| formula | space group | system | method | remark | result |
|---|---|---|---|---|---|
| CoIrNi2Si4 | Pmm2 | - | DFT-PBEsol | - | magnetization M 0.0 μB/atom |
| Nb2MoSe6 | C2/m | - | HSE06+D3(BJ) | - | formation energy -0.8 eV per atom |
| Bi2MnO6 | P-31m | - | DFT-PBEsol | not the ground state | volume per atom 12 Å^3/atom |
| AlIn3P3As | Cm | -1.2% biaxial strain parallel to (010) | DFT-PBEsol | - | direction-averaged hole mass m_h (harmonic mean) 0.172 m_0; strain energy E_s 2.965 meV atom⁻¹; mean in-plane stress (negative in compression) -1.616 GPa |
| Lu3C2 | P-3m1 | - | DFT-HSE06 | without LO-TO splitting | maximum zone-center phonon frequency (no LO-TO splitting) 568 cm⁻¹ |
| GeBrF3 | Cmc21 | at a pressure of 3 GPa | r2SCAN+D3(BJ) | doubtful | direction-averaged hole mass m_h (harmonic mean) 2.265 m_0 |
| Fe3Se3S | R-3m | - | DFT-PBEsol | doubtful | transverse wave speed c_T in a polycrystalline solid 1.912 km s⁻¹; elastic-constant Debye temperature T_D 252.7 K |
| SrAsH | R3m | -0.75% biaxial strain parallel to (0001) | PBEsol+D3 | - | direction-averaged hole mass m_h (harmonic mean) 0.231 m_0; strain energy E_s 0.634 meV atom⁻¹; mean in-plane stress (negative in compression) -0.562 GPa |
| SnZrO4 | Pmmm | - | DFT-HSE06 | - | theoretical bandgap 3.7 eV |
| CrHf8 | I4/mmm | using the Nb8Cr cell parameters | mBEEF | - | theoretical bandgap 0.0 eV |
| Pt3SSe5 | P31m | - | r2SCAN+D3(BJ) | - | Voigt–Reuss–Hill shear modulus 30.68 GPa; Young's modulus (Voigt–Reuss–Hill average) 75.17 GPa; single-crystal elastic constant C11 184.6 GPa; single-crystal elastic constant C12 58.52 GPa; single-crystal elastic constant C13 29.23 GPa; single-crystal elastic constant C33 22.22 GPa |
| MgK2I4 | Cmmm | - | DFT-PBEsol | - | CBM effective mass 0.38 m_0 |